r²SCAN+rVV10 predicts that the reaction Ga-O + HCl → Ga-Cl + H-O of one molecule with one Ga-O bond in InGaZnO4 with an amorphous structure (at one 1.91 Å bond picked for a low transition state and for a low product, with the attacked Ga bonded to 5 O, and the leaving O to 3 Ga at angles of 125° and 131° to the bond, before the molecule comes) (remark: a learned potential made the glass) has a partial charge of the attacked gallium from Bader analysis of 1.95 e and a QTAIM charge of the leaving O atom of -1.31 e.